DFT results

| Compound | Space group | Theory | Remark | Formation energy per atom [eV/atom] |
|---|---|---|---|---|
| Ag3InMg2 | Cmmm | LDA | doubtful: it includes the strain energy of another functional's geometry | -0.2 |